DFT results

- pristine p(2×2)-reconstructed Si(100) with buckled dimers, C atom (in C4H10N; bonded to 2 H, N and C; one of 2 alike) of reacted Ta(NtBu)(NEt2)3 (split into C12H29N3Ta (on Si) and C4H10N (on Si)), adsorbate coverage of 0.42 per nm²: r2SCAN ΔSCF on r2SCAN+rVV10 geometries (remark: its lab check passed, but had no case like this; other products may be lower) C 1s binding energy (referenced to the vacuum level of the adsorbate-free surface, calibrated to one measured line) 290.45 eV
- amorphous Ga-Zn oxide (Ga:Zn = 5:1), Ga atom (bonded to 4 O; 3.71 Å from the defect) at an O vacancy (charge 0; the missing O was bonded to 3 Ga and 1 Zn; nearest metals Ga at 1.6 Å, Ga at 1.8 Å, Ga at 2.1 Å, Zn at 2.7 Å and Ga at 3.5 Å): HSE06 on r2SCAN geometries (remark: such values missed their lab check; a learned potential made the glass) gallium-71 quadrupolar coupling C_Q -33.5 MHz
- a free-standing (111) film of 5 cation layers cut from cubic (Fm-3m) HfO2, with 2 × (O replaced by 2 F) on each face per 44 Å² cell: PBEsol on r2SCAN+rVV10 geometries (remark: not checked against measurements; the film left that phase as it relaxed, and what it became depends on the search; the bare film was held to its symmetry) substitution energy per O replaced with 2 F, relative to the clean slab, with HF as reactant and H2O as by-product (negative if exothermic) -2.185 eV
- TiO2 glass, reaction Ti-O + CH3OH → Ti-OCH3 + H-O of one molecule with one Ti-O bond, one representative bond, d(Ti–O) = 1.97 Å, forming ∠Ti–O–Ti = 102° and 145°, attacked Ti bound to 6 O, leaving O to 3 Ti: transition-state theory on r2SCAN+rVV10 (remark: not checked against measurements; a learned potential made the glass; other bonds change too; the search is unsure in glasses with a metal; the attacked bond doesn't fully break; no tunnelling or back reaction) reaction rate per bond at 400 °C in equilibrium with a gas reservoir at 1 bar (log10 of the value in s⁻¹) -22.7, reaction rate per bond at 900 °C in equilibrium with a gas reservoir at 1 bar (log10 of the value in s⁻¹) -11.9
- P substituting for Al at the coincidence interface of Al-terminated θ-CuAl2(001) with N-terminated WC-type TaN(0001), one solute atom per 1.08 nm², matched at 3:15 surface cells, rotated by 15°, TaN strained by 0.1% and -3.7%: RPBE (remark: not checked against measurements; an idealized interface, with no sites tried inside the TaN) lowest segregation energy, referenced to a substitutional site in bulk CuAl2 (negative values favour segregation) -0.53 eV
- H3PO4-induced splitting of the Si–N bond in a water-solvated silicon nitride cluster (SiF3-N(SiH3)2), associative path, 1 extra explicit water, 1 M etchant: r2SCAN-D4/SMD//B3LYP-D4 (remark: this method missed its lab check; ωB97M-V's Si-N barriers are far below those from measured etch rates) activation free energy at 25 °C (largest rise from the reactants or any earlier minimum) 32.2 kJ/mol, log10 of the reaction rate per bond in 1/s from the Eyring equation at 25 °C with 1 M etchant 7.2
- amorphous 1:2:1 indium-gallium-zinc oxide, Ga atom (bonded to 5 O; 2.91 Å from the defect) at interstitial H (charge -1; as a hydroxyl; nearest metals Zn at 2.5 Å, Zn at 2.5 Å, Ga at 2.6 Å, Ga at 2.6 Å and Ga at 2.9 Å): LAK on r2SCAN geometries (remark: such values missed their lab check; a learned potential made the glass; metals trap two of the electrons, and in HSE06 such forms are almost never as stable as charge +1; includes a lasting rearrangement of the glass) gallium-71 quadrupolar coupling C_Q 20.4 MHz
- CH3O(ads) on CH2CHCH2-precovered Ir(211) with a CH2CHCH2 areal density of 1.8 × 10^14 cm⁻², A = 1.09 nm²: r2SCAN+rVV10//rev-vdW-DF2 (remark: the same calculation in rev-vdW-DF2 missed its lab check on clean surfaces) formation energy E_f with respect to gaseous CH4, H2O and H2 0.40 eV, change in adsorbate binding energy from the clean surface (positive = weakened, negative = strengthened) 0.19 eV
- (001)-oriented o-ZrO2 (Pca2_1) between two shorted SrVO3(001) electrodes terminated by VO2 planes, 8 cation layers thick, cubic perovskite SrVO3 electrodes strained to the film, abrupt single-domain model, P relative to cubic fluorite: PBEsol on r2SCAN+rVV10 geometries (remark: the same calculation in r2SCAN+rVV10 missed its lab check; the electrode is strained by up to 6.3%; an electrode reconstructed; sensitive to spin; includes any change in the interface's bonding) change in electron barrier height on polarisation reversal (pointing away from the electrode minus towards it) -1.36 eV
- InP, Be-H pair (Be_In–H_i), charge 0, atom: Be with 3 P at 2.15 Å, part of the defect: HSE06 ΔSCF on r2SCAN geometries (remark: such values missed their lab check, which had only other elements; one k-point can split like atoms by about 0.3 eV) Be 1s BE shift referenced to the beryllium-on-indium defect with charge -1 0.70 eV
- otherwise bare GaAs(110), reaction CH3* + H* → CH4(g) (recombinative desorption) at two bonded surface atoms (Ga-CH3 and Sb-H), surface supercell of 1.35 nm²: r2SCAN+rVV10 (remark: not checked against measurements) ΔE to the non-interacting products (reaction energy) -0.45 eV, reaction energy ΔE before by-product desorption, products adsorbed -0.63 eV, product desorption energy 0.18 eV
- α-cristobalite SiO2(101) with 4.9 single silanols per nm², band of the O-H stretch of hydrogen-bonded OH bonded to Si (one mode per cell) at the reacting site before the step O-Hf(C5H5)2Cl* + H2O → O-Hf(C5H5)2(OH)* + HCl (earlier: HfCp2Cl2 binds at O-H and loses Cl as HCl), 1.6 nm² cell: DFT (PBEsol) average bond length for the stretching mode 0.989 Å